Computed values

At the r2SCAN meta-GGA level, hexagonal V4SiC2 (space group #194) shows a surface energy γ of the lowest-energy face in its most stable termination of 2.92 J m⁻² and a WF of the most easily formed facet in its most stable termination of 4.72 eV.
According to r2SCAN+U+rVV10, rhombohedral ZrSiO3 (space group #148) has a volume of 12 A^3/atom.
According to r2SCAN meta-GGA, the (100) surface of K3Nd(PO4)2 (space group P21/m) has a surface energy per unit area of 0.4 J m⁻².
At the a hydrogen-like model (on r2SCAN's band mass) level, a Ga dopant on a Si site in tetragonal Ge3Si (space group #115) (remark: a hydrogen-like estimate) shows a deepest defect level measured from the nearest band edge of 0.01 eV and a Ga acceptor level above the valence band maximum of 0.01 eV.